First-principles data

When CaY2Hf3Te3 (I4/mmm) is calculated with r2SCAN, the heat of formation is -1.05 eV atom⁻¹.

We ran r²SCAN+U on TlY8Mn7O24 (P-1) and found that its heat of formation is -2.94 eV atom⁻¹.

When In2SbAs (Pna21) is calculated with r²SCAN+rVV10, the heat of formation is -0.23 eV atom⁻¹.

We ran r2SCAN on Ru8Al3Ge4Si3 (P4/nmm) and found that its heat of formation is -0.57 eV atom⁻¹.

We ran r2SCAN on ZnAlPS (Pca21) and found that its heat of formation is -0.86 eV atom⁻¹.

When Pb2BeSi2O7 (C2/c) is calculated with r2SCAN, the heat of formation is -2.46 eV atom⁻¹.

We ran r2SCAN on hexagonal perovskite Ba5Ta4O15 and found that its heat of formation is -3.31 eV atom⁻¹.

We ran r2SCAN on Ca2SnGe3O9 (P-1) and found that its heat of formation is -2.23 eV atom⁻¹.

We ran r2SCAN on Zr8Ge8Sb3AsTe4 (Pm) and found that its heat of formation is -0.78 eV atom⁻¹.

We ran r2SCAN on Y4CoAu3Pb4 (P-43m) and found that its heat of formation is -0.69 eV atom⁻¹.

We ran HSEsol on YAuO2 (R-3m) and found that its heat of formation is -2.37 eV atom⁻¹.

We ran r2SCAN on CaC3H3Br2 (P-3) and found that its heat of formation is -0.84 eV atom⁻¹.

When Ag3SF (R3c) is calculated with r2SCAN, the heat of formation is -0.52 eV atom⁻¹.

We ran r2SCAN on CaMg15Ge16AsN31 (P1) (no spin) and found that its heat of formation is -0.68 eV atom⁻¹.

We ran r²SCAN+U on MgTi2O4 (I41/a) and found that its heat of formation is -3.13 eV atom⁻¹.

When RbNb16Si4Te16 (P4/m) is calculated with r²SCAN+rVV10, the heat of formation is -0.74 eV atom⁻¹.